Relaxed structures from a DFT study of interstitial Al at the Si core of the 90° Shockley partial in SiC (F-43m)

They can include metastable forms and reference structures, such as a clean host or a free molecule. Learned potentials proposed many of the starting structures, and made any amorphous part.

The defect in the dipole's cell (AlC288Si288, charge -1), relaxed in r2SCAN:
577
Lattice="15.0888 -15.1411 0.0158 16.9147 15.1411 -0.0209 0 0 12.3218" pbc="T T T"
C 8.44 -7.904 0.021
Si 10.239 -7.254 0.011
C 10.26 -5.356 0.005
C 15.638 -5.361 0.005
C 20.924 -5.385 0.007
Si 22.696 -4.788 0.025
Si 6.581 -4.729 0.011
Si 17.425 -4.735 0.004
C 22.75 -2.903 0.026
C 27.841 -2.915 0.007
C 6.487 -2.844 0.011
C 17.535 -2.846 0.002
Si 2.861 -2.209 0.003
C 14.375 -0.303 0.038
Si 16.141 0.325 0.014
Si 11.024 0.543 -0.001
C 16.31 2.217 0.007
C 27.272 2.153 0.003
C 11.124 2.398 0.011
Si 18.101 2.841 0
Si 12.869 2.927 0.008
C 18.165 4.731 0.004
C 23.553 4.667 0.031
C 12.891 4.791 0.011
Si 19.956 5.346 0.006
Si 25.354 5.318 0.007
Si 9.352 5.404 0.002
Si 14.648 5.391 0.006
C 19.962 7.241 0.003
C 9.341 7.256 0.006
C 14.642 7.266 0.009
Si 11.106 7.861 0.025
Si 16.403 7.89 0.001
Si 21.75 7.868 0.006
C 16.357 9.775 -0.004
C 21.711 9.765 -0.004
Si 12.824 10.358 0.007
Si 18.119 10.403 -0.008
C 18.017 12.293 -0.018
Si 23.551 2.747 0.066
C 11.079 9.722 0.051
Si 24.52 -2.325 0.17
C 25.057 -0.503 0.603
C 26.59 -0.495 1.313
Al 8.585 0.476 1.447
C 13.056 -12.938 1.54
Si 14.818 -12.296 1.541
C 14.74 -10.406 1.544
C 20.032 -10.365 1.528
Si 16.509 -9.773 1.542
C 16.49 -7.885 1.544
C 21.772 -7.871 1.545
Si 18.261 -7.254 1.544
Si 12.924 -7.246 1.546
C 18.288 -5.372 1.545
C 12.954 -5.342 1.543
Si 20.063 -4.757 1.548
Si 9.362 -4.676 1.52
Si 14.761 -4.724 1.546
C 20.147 -2.873 1.542
C 9.398 -2.759 1.476
C 14.869 -2.833 1.545
Si 16.692 -2.204 1.541
Si 11.308 -2.142 1.51
C 22.178 -0.387 1.492
C 16.974 -0.32 1.541
Si 3.462 0.335 1.535
Si 13.499 0.344 1.546
Si 18.783 0.306 1.507
Si 30.174 0.31 1.501
C 3.26 2.226 1.52
C 13.67 2.233 1.549
C 18.98 2.195 1.534
C 8.458 2.399 1.52
Si 20.808 2.798 1.536
Si 4.985 2.904 1.504
Si 15.446 2.853 1.545
Si 10.213 2.953 1.542
C 15.507 4.741 1.547
C 20.854 4.702 1.545
C 26.249 4.656 1.54
C 10.233 4.809 1.548
Si 6.696 5.416 1.519
Si 11.999 5.391 1.55
Si 17.284 5.367 1.543
C 17.291 7.257 1.543
Si 13.749 7.878 1.55
Si 19.07 7.885 1.541
C 19.032 9.78 1.535
Si 15.458 10.395 1.536
Si 20.811 10.42 1.534
C 15.363 12.28 1.521
Si 17.102 12.927 1.517
C 16.886 14.819 1.499
Si 11.135 -9.809 1.553
C 11.131 -7.897 1.552
Si 23.544 -7.287 1.557
Si 7.543 -7.243 1.561
C 23.538 -5.44 1.564
C 7.541 -5.315 1.55
Si 25.288 -4.835 1.628
C 3.807 -2.825 1.552
Si 21.922 -2.276 1.556
Si 26.961 -2.329 1.554
Si 5.591 -2.152 1.558
C 5.279 -0.262 1.556
C 11.7 -0.263 1.555
Si 26.275 2.722 1.551
Si 22.659 5.32 1.568
C 22.666 7.24 1.55
C 11.992 7.253 1.562
C 13.71 9.753 1.55
C 25.26 -2.993 1.716
C 24.391 2.1 1.657
Si 23.925 0.227 1.87
C 9.198 -0.348 3.049
C 29.275 -0.338 3.001
Si 21.351 0.263 3.024
Si 27.402 0.262 2.959
Si 7.578 2.988 3.031
C 15.714 -12.928 3.08
Si 17.465 -12.288 3.081
C 12.055 -10.428 3.088
C 17.396 -10.403 3.083
Si 13.836 -9.78 3.085
Si 19.151 -9.763 3.081
C 8.443 -7.895 3.098
C 13.82 -7.883 3.086
C 19.13 -7.889 3.085
Si 15.605 -7.255 3.086
Si 20.892 -7.269 3.087
Si 10.237 -7.238 3.089
C 15.638 -5.364 3.086
C 20.899 -5.414 3.089
C 10.253 -5.316 3.082
Si 22.665 -4.845 3.096
Si 12.07 -4.695 3.086
Si 17.426 -4.738 3.086
Si 6.649 -4.643 3.093
C 22.674 -3.02 3.092
C 17.531 -2.851 3.084
C 27.843 -2.903 3.101
C 12.152 -2.792 3.089
C 6.64 -2.671 3.089
Si 2.854 -2.203 3.079
Si 14.014 -2.188 3.088
Si 19.324 -2.228 3.081
Si 8.624 -2.129 3.063
C 2.599 -0.312 3.06
C 14.298 -0.303 3.1
C 19.563 -0.341 3.064
Si 0.811 0.32 3.055
Si 16.115 0.323 3.081
Si 10.894 0.354 3.114
Si 5.99 0.513 3.131
C 11.034 2.246 3.077
C 16.303 2.212 3.082
C 21.67 2.15 3.099
C 27.249 2.158 3.063
C 5.819 2.37 3.058
Si 18.101 2.837 3.076
Si 29.037 2.816 3.056
Si 12.806 2.86 3.084
C 12.855 4.742 3.089
C 18.168 4.732 3.081
C 23.552 4.673 3.129
C 7.573 4.835 3.064
Si 25.357 5.321 3.087
Si 9.345 5.408 3.08
Si 14.626 5.365 3.086
Si 19.963 5.352 3.083
C 14.63 7.246 3.088
C 9.338 7.261 3.088
C 19.977 7.258 3.08
Si 11.107 7.852 3.106
Si 16.396 7.88 3.082
Si 21.772 7.898 3.085
C 11.087 9.703 3.132
C 16.354 9.768 3.076
C 21.756 9.821 3.074
Si 12.822 10.359 3.095
Si 18.117 10.401 3.072
C 18.013 12.29 3.059
Si 14.459 12.915 3.052
Si 23.541 2.751 3.186
Si 24.354 -2.35 3.268
C 23.849 -0.518 3.732
Si 8.094 0.512 4.179
C 22.314 -0.507 4.408
C 26.735 -0.383 4.545
C 13.04 -12.942 4.618
Si 14.81 -12.301 4.621
C 14.736 -10.409 4.627
C 20.029 -10.362 4.633
Si 11.154 -9.786 4.629
Si 16.506 -9.776 4.626
C 11.141 -7.882 4.626
C 16.486 -7.889 4.628
C 21.773 -7.868 4.631
Si 18.258 -7.26 4.628
Si 23.544 -7.28 4.643
Si 7.543 -7.242 4.638
Si 12.93 -7.242 4.628
C 18.283 -5.38 4.629
C 23.54 -5.426 4.648
C 7.542 -5.314 4.635
C 12.96 -5.342 4.628
Si 20.056 -4.772 4.63
Si 9.363 -4.682 4.64
Si 14.765 -4.725 4.628
C 20.134 -2.898 4.625
C 3.796 -2.837 4.615
C 14.873 -2.835 4.628
Si 21.905 -2.332 4.615
Si 26.956 -2.274 4.631
Si 16.691 -2.206 4.624
Si 5.569 -2.147 4.613
C 5.147 -0.277 4.609
C 16.945 -0.32 4.62
Si 3.403 0.331 4.61
Si 18.751 0.31 4.604
Si 30.147 0.306 4.562
C 3.251 2.227 4.611
C 13.66 2.228 4.625
C 18.962 2.2 4.619
C 8.435 2.322 4.55
Si 15.44 2.848 4.62
Si 20.786 2.812 4.622
Si 26.345 2.801 4.635
Si 4.978 2.909 4.613
Si 10.2 2.906 4.603
C 15.503 4.737 4.624
C 20.846 4.712 4.628
C 26.285 4.702 4.621
C 10.218 4.773 4.615
Si 22.652 5.332 4.649
Si 6.694 5.416 4.606
Si 11.988 5.373 4.631
Si 17.282 5.362 4.621
C 11.986 7.239 4.641
C 22.663 7.248 4.63
C 17.29 7.253 4.621
Si 13.746 7.867 4.629
Si 19.069 7.881 4.62
C 13.71 9.741 4.628
C 19.03 9.774 4.611
Si 15.455 10.393 4.614
Si 20.809 10.415 4.611
C 15.359 12.282 4.598
Si 17.098 12.927 4.593
C 16.873 14.82 4.567
Si 25.296 -4.826 4.686
C 25.275 -2.975 4.74
C 9.405 -2.77 4.653
Si 11.297 -2.148 4.659
C 11.647 -0.265 4.692
Si 13.47 0.342 4.651
C 24.565 2.135 4.74
Si 24.992 0.255 4.952
C 7.738 -0.311 5.774
Si 21.522 0.252 6.048
Si 8.295 -2.145 6.099
C 19.647 -0.344 6.101
C 29.358 -0.342 6.12
Si 0.797 0.316 6.144
Si 6.013 0.344 6.118
Si 27.567 0.26 6.079
C 21.7 2.149 6.138
C 5.879 2.249 6.136
Si 7.593 2.95 6.101
C 7.579 4.801 6.131
Si 18.115 10.4 6.149
C 18.012 12.288 6.136
Si 14.465 12.905 6.139
C 15.71 -12.93 6.163
Si 17.463 -12.291 6.166
C 12.057 -10.42 6.171
C 17.397 -10.402 6.168
Si 13.837 -9.777 6.17
Si 19.153 -9.752 6.17
C 8.441 -7.901 6.176
C 13.819 -7.88 6.17
C 19.137 -7.876 6.171
Si 10.239 -7.253 6.169
Si 15.604 -7.253 6.169
Si 20.906 -7.262 6.175
C 10.264 -5.351 6.163
C 15.637 -5.362 6.17
C 20.924 -5.387 6.176
Si 22.696 -4.79 6.188
Si 6.59 -4.716 6.175
Si 12.074 -4.704 6.176
Si 17.425 -4.737 6.168
C 22.75 -2.905 6.187
C 27.84 -2.918 6.167
C 6.502 -2.823 6.166
C 12.17 -2.806 6.184
C 17.535 -2.848 6.164
Si 2.853 -2.211 6.157
Si 14.02 -2.189 6.175
Si 19.334 -2.225 6.156
C 2.589 -0.32 6.153
C 14.318 -0.307 6.172
Si 16.112 0.323 6.157
C 16.298 2.213 6.161
C 27.272 2.152 6.164
C 11.098 2.356 6.154
Si 23.551 2.747 6.225
Si 18.094 2.839 6.157
Si 29.047 2.827 6.151
Si 12.848 2.908 6.165
C 18.162 4.729 6.162
C 23.554 4.669 6.188
C 12.877 4.773 6.17
Si 19.955 5.345 6.166
Si 25.355 5.319 6.164
Si 9.349 5.391 6.155
Si 14.638 5.381 6.166
C 9.339 7.246 6.162
C 19.964 7.242 6.163
C 14.636 7.257 6.168
Si 11.103 7.855 6.183
Si 16.398 7.884 6.161
Si 21.753 7.872 6.167
C 11.077 9.717 6.21
C 16.353 9.77 6.154
C 21.718 9.772 6.155
Si 12.822 10.355 6.166
Si 24.52 -2.326 6.331
Si 10.963 0.508 6.266
C 25.057 -0.504 6.764
Si 8.79 0.551 6.983
C 26.59 -0.496 7.474
C 9.367 -2.762 7.638
C 8.501 2.337 7.595
C 13.055 -12.939 7.703
Si 14.817 -12.298 7.705
C 14.739 -10.407 7.708
C 20.04 -10.386 7.699
Si 11.133 -9.809 7.713
Si 16.508 -9.774 7.708
C 11.128 -7.897 7.712
C 16.489 -7.886 7.709
C 21.78 -7.901 7.713
Si 7.538 -7.259 7.718
Si 18.26 -7.255 7.71
Si 23.545 -7.298 7.717
Si 12.923 -7.248 7.713
C 18.287 -5.372 7.709
C 23.538 -5.448 7.723
C 7.527 -5.343 7.709
C 12.953 -5.344 7.718
Si 20.062 -4.758 7.712
Si 9.352 -4.684 7.68
Si 14.76 -4.723 7.713
C 3.779 -2.851 7.702
C 20.147 -2.873 7.704
C 14.871 -2.832 7.715
Si 21.922 -2.277 7.717
Si 26.961 -2.331 7.714
Si 5.558 -2.21 7.716
Si 16.693 -2.203 7.703
Si 11.285 -2.122 7.721
C 22.177 -0.388 7.651
C 5.252 -0.307 7.689
C 16.971 -0.319 7.681
Si 3.448 0.318 7.682
Si 13.528 0.348 7.724
Si 18.781 0.306 7.657
Si 30.172 0.309 7.665
C 3.27 2.214 7.684
C 13.678 2.24 7.707
C 18.978 2.193 7.689
Si 26.273 2.721 7.711
Si 20.805 2.794 7.694
Si 5.003 2.881 7.678
Si 15.45 2.856 7.705
Si 10.245 2.964 7.692
C 15.508 4.743 7.706
C 20.851 4.695 7.703
C 26.247 4.655 7.698
C 10.237 4.812 7.702
Si 22.656 5.311 7.727
Si 6.713 5.373 7.692
Si 12.004 5.395 7.712
Si 17.283 5.364 7.703
C 22.659 7.224 7.709
C 11.992 7.255 7.72
C 17.286 7.253 7.701
Si 13.75 7.879 7.71
Si 19.063 7.874 7.701
C 13.709 9.753 7.71
C 19.017 9.767 7.692
Si 15.457 10.394 7.696
Si 20.793 10.393 7.693
C 15.362 12.279 7.681
Si 17.1 12.925 7.677
C 16.883 14.817 7.667
Si 25.287 -4.839 7.788
C 11.756 -0.253 7.756
C 24.39 2.099 7.817
C 25.259 -2.996 7.876
Si 23.923 0.226 8.029
Si 8.08 -0.262 8.877
Si 27.402 0.261 9.121
C 15.72 -12.931 9.242
Si 17.474 -12.297 9.244
C 12.053 -10.427 9.249
C 17.399 -10.41 9.245
Si 13.834 -9.781 9.247
Si 19.157 -9.772 9.244
C 13.819 -7.885 9.249
C 19.132 -7.897 9.246
Si 15.603 -7.254 9.248
Si 20.896 -7.283 9.247
Si 10.229 -7.242 9.249
C 15.638 -5.363 9.249
C 20.901 -5.423 9.249
C 10.239 -5.322 9.245
Si 17.424 -4.736 9.248
C 17.531 -2.848 9.245
Si 8.36 -2.397 9.227
Si 2.85 -2.217 9.24
Si 19.323 -2.226 9.241
C 2.616 -0.322 9.226
C 19.559 -0.34 9.219
C 29.275 -0.338 9.165
Si 0.82 0.316 9.22
Si 16.148 0.326 9.235
Si 21.349 0.262 9.182
Si 5.986 0.445 9.248
C 16.315 2.216 9.239
C 27.247 2.158 9.224
C 5.863 2.3 9.226
C 11.095 2.344 9.24
Si 7.642 2.843 9.219
Si 18.105 2.835 9.235
Si 29.036 2.816 9.218
Si 12.853 2.91 9.249
C 7.606 4.74 9.226
C 18.165 4.725 9.24
Si 19.955 5.336 9.244
Si 25.354 5.314 9.247
Si 9.352 5.397 9.241
Si 14.644 5.384 9.248
C 19.956 7.229 9.241
C 9.338 7.253 9.247
C 14.638 7.26 9.248
Si 16.399 7.886 9.242
Si 21.742 7.851 9.246
C 21.697 9.739 9.233
C 16.352 9.77 9.237
Si 18.113 10.398 9.232
C 18.01 12.287 9.219
Si 14.46 12.915 9.213
C 8.437 -7.908 9.258
Si 22.665 -4.85 9.256
Si 6.568 -4.766 9.258
Si 12.054 -4.683 9.257
C 22.673 -3.024 9.252
C 6.474 -2.903 9.256
C 27.843 -2.903 9.262
C 12.136 -2.782 9.258
Si 14.009 -2.171 9.257
C 14.369 -0.295 9.252
Si 11.08 0.472 9.335
C 21.668 2.147 9.258
Si 23.539 2.747 9.346
C 23.548 4.665 9.29
C 12.882 4.779 9.252
Si 11.107 7.851 9.266
C 11.086 9.703 9.292
Si 12.823 10.36 9.256
Si 24.354 -2.352 9.429
C 9.569 -0.255 9.828
C 23.847 -0.519 9.892
C 22.311 -0.508 10.568
C 26.734 -0.383 10.706
Si 30.151 0.307 10.724
C 16.882 14.82 10.731
C 13.041 -12.942 10.778
Si 14.812 -12.303 10.781
C 14.736 -10.411 10.786
C 20.042 -10.381 10.786
Si 11.151 -9.786 10.79
Si 16.506 -9.777 10.784
C 11.137 -7.882 10.787
C 16.486 -7.89 10.787
C 21.781 -7.89 10.783
Si 7.529 -7.272 10.802
Si 18.257 -7.259 10.784
Si 23.547 -7.285 10.803
Si 12.927 -7.24 10.787
C 7.51 -5.371 10.798
C 18.283 -5.379 10.787
C 23.541 -5.43 10.809
C 12.957 -5.342 10.785
Si 20.056 -4.771 10.786
Si 25.297 -4.826 10.847
Si 9.327 -4.719 10.808
Si 14.76 -4.72 10.787
C 3.775 -2.856 10.783
C 20.133 -2.897 10.784
C 9.311 -2.836 10.819
C 14.874 -2.83 10.787
Si 21.904 -2.333 10.774
Si 26.956 -2.274 10.792
Si 5.549 -2.212 10.779
Si 16.691 -2.2 10.785
Si 11.214 -2.044 10.759
C 5.22 -0.31 10.768
C 16.962 -0.316 10.786
Si 3.444 0.32 10.769
Si 18.758 0.311 10.767
Si 13.601 0.368 10.82
C 3.272 2.217 10.768
C 18.965 2.199 10.781
C 8.507 2.327 10.821
C 13.704 2.26 10.79
Si 20.785 2.808 10.784
Si 26.343 2.8 10.797
Si 5.006 2.887 10.773
Si 15.467 2.867 10.784
Si 10.25 2.974 10.784
C 20.842 4.703 10.79
C 26.282 4.7 10.783
C 10.24 4.82 10.783
C 15.519 4.752 10.787
Si 22.646 5.318 10.812
Si 6.713 5.384 10.759
Si 12.009 5.4 10.794
Si 17.29 5.367 10.783
C 22.65 7.222 10.792
C 11.995 7.258 10.805
C 17.29 7.255 10.783
Si 13.754 7.879 10.791
Si 19.065 7.873 10.781
C 13.714 9.75 10.79
C 19.018 9.766 10.774
Si 15.458 10.398 10.776
Si 20.793 10.391 10.772
C 15.362 12.286 10.76
Si 17.102 12.927 10.757
C 25.275 -2.976 10.901
C 11.891 -0.215 10.859
C 24.563 2.133 10.902
Si 24.99 0.254 11.113
Si 8.916 0.542 11.243
Si 21.522 0.252 12.212
Si 27.567 0.261 12.239
C 15.714 -12.93 12.32
Si 17.467 -12.292 12.319
C 12.057 -10.419 12.331
C 17.399 -10.402 12.322
Si 13.837 -9.776 12.328
Si 19.155 -9.75 12.317
C 13.82 -7.88 12.328
C 19.138 -7.875 12.323
Si 15.604 -7.252 12.327
Si 20.907 -7.259 12.324
Si 12.064 -4.69 12.317
C 12.15 -2.79 12.297
Si 8.28 -2.183 12.297
Si 14.012 -2.178 12.32
Si 19.335 -2.224 12.316
C 7.749 -0.37 12.275
C 2.621 -0.317 12.315
C 19.648 -0.343 12.267
C 29.358 -0.341 12.279
Si 0.814 0.317 12.303
Si 6.058 0.343 12.294
C 21.7 2.149 12.301
C 5.893 2.25 12.302
Si 29.047 2.827 12.311
Si 7.606 2.962 12.314
C 7.581 4.815 12.307
Si 14.466 12.907 12.301
